[r2SCAN+rVV10] alpha-cristobalite SiO₂(101) with mixed OSiMe3/OH termination (2.4 and 2.4 groups/nm², respectively), band of the Si-O stretch of O bonded to Hf and Si (mixed with the Hf-O stretch of O bonded to Hf and Si; one mode per cell) at the reacting site after the step O-H* + HfCl4 → O-HfCl3* + HCl, 1.6 nm² per periodic cell (remark: not checked against measurements; one of several forms of this termination; the product may have lower forms): IR band intensity per simulation cell (electric field along the surface normal) = 250 km/mol
[HSE06 hybrid DFT] H_i close to the Ge(110)–GeO₂ boundary, 2.4 Å from interface 2 into the Ge, q = +1: bonded to 2 Ge, q = -1: bonded to 1 Ge (remark: one site in one model): total spin moment in charge state 0 = 1 μB, nearest-neighbor distance of the H atom, to Ge, charge state 0 = 1.560 Å, intrinsic atomic orbital charge, H atom, q = 0 = -0.10 e, largest Hirshfeld atomic magnetic moment, on Ge, in charge state 0 = 0.37 μB
[harmonic transition-state theory on RPBE//rev-vdW-DF2] bromine transfer to the surface (TiBr₄* → TiBr₃* + Br*) on Si-terminated C54-TiSi₂(111) with an initial H adatom density of 17.6 nm⁻², slab cell with a surface area of 1.36 nm² (remark: the layer has a lower arrangement that the search missed; the surface itself rearranges; the search may have missed a lower arrangement of the layer; may include a further rebuilding of the surface; may be too fast, as any rise to the separated fragments isn't counted): log₁₀ of the reaction probability per gas-surface collision at 300 °C, without blocking by the layer = -18.2
[HSE06 ΔSCF] model 2 of an amorphous SiO₂ film on amorphous InGaZnO₄, O atom (bonded to 1 Zn at 1.93 Å and 2 In at 2.06 Å; 2.7 Å from the defect's centre; 2.8 Å into the amorphous InGaZnO4 from the interface) at a Ga vacancy with added H (charge -2; 1.1 Å into the amorphous InGaZnO4 from the interface) in a stack (remark: atoms' shifts narrowly missed their lab check; one small model of the interface; includes a wider rearrangement of the stack; atoms move off their sites): change in the same atom's O 1s binding energy on introducing the defect = -0.67 eV